Compound, Symmetry, Method, Theoretical band gap [eV]
AgLiBr2, No. 166, DD-RSH-CAM with spin-orbit coupling, 4.97
alpha-PbO2-type magnesium hydride, -, HSE06, 4.74